- amorphous SiO2 with a surface OH density of 4.1 nm⁻², gain peak (mostly the O-H stretch of hydrogen-bonded OH bonded to Si) in the infrared difference spectrum (after less before, reacting groups only, field normal to the surface, 20 cm-1 line width) of the step O-H* + HfCl4 → O-HfCl3* + HCl, 1.5 nm² cell: r2SCAN+rVV10 (remark: such values missed their lab check in r2SCAN+rVV10; one small patch, and a learned potential made the glass; the product may have lower forms) harmonic wavenumber 3534 cm⁻¹
- α-Al2O3 (space group R-3c), C on Al's site next to Hf on Al's site, charge +2, C3 symmetry, local vibrational mode: the highest of 2, 2-fold degenerate: RPBE at r2SCAN's lattice (remark: its lab check passed, but had no case like this) harmonic wavenumber 1381 cm⁻¹
- clean Si(111)-2×2 with adatoms, band of the symmetric P-H stretch of PH2 bonded to Si (one mode per cell) at the reacting site after the step PH3(g) → PH2* + H* (at an adatom and the nearest rest atom (bare Si and bare Si)), 1.5 nm² cell: DFT-PBEsol (remark: the product may have lower forms) harmonic wavenumber 2272 cm⁻¹
- hydroxylated monoclinic HfO2(-111) with terminal and bridging OH densities of 2.3 and 2.3 nm⁻² respectively, band of the skeletal bend at C bonded to Mo and O (mixed with the skeletal bend at Mo bonded to five C and O; the 2nd highest in wavenumber of 3 such; one mode per cell) at the reacting site after the step Mo(CO)6 → Mo(CO)5* + CO, 1.3 nm² cell: DFT-PBEsol (remark: such values missed their lab check in r2SCAN+rVV10; the product may have lower forms) harmonic wavenumber 460 cm⁻¹
- β-Si3N4(0001) with 6.0 NH2/nm² and 6.0 NH/nm², band of the symmetric N-H stretch of weakly hydrogen-bonded NH2 bonded to Si (3 modes per cell) at the reacting site before the step N-H* + HfCp(NMe2)3 → N-Hf(C5H5)(NMe2)2* + HNMe2, 1.5 nm² cell: rev-vdW-DF2 (remark: such values missed their lab check in r2SCAN+rVV10) mean harmonic wavenumber weighted by IR intensity 3391 cm⁻¹